DFT results

Within RPBE//r2SCAN+rVV10, the reaction Al* + 3 F* + HCl(g) → Al vacancy + AlF2Cl(g) + HF(g) at a top Al atom (originally bonded to 3 O and 3 F) on fluorinated α-Al2O3(0001), with 15.3 F per nm² (1.37 nm² cell) (remark: r2SCAN+rVV10 missed its lab check on which materials etch) is found to have an overall ΔE per removed atom of 2.64 eV.
Within RPBE//r2SCAN+rVV10, the reaction Al* + 3 F* + 3 H2(g) → Al vacancy + AlH3(g) + 3 HF(g) at a top Al atom (originally bonded to 5 F) on amorphous AlF3 (a-AlF3) (1.39 nm² supercell) (remark: r2SCAN+rVV10 missed its lab check on which materials etch; one site of one small amorphous model) is found to have an overall ΔE per removed atom of 7.23 eV.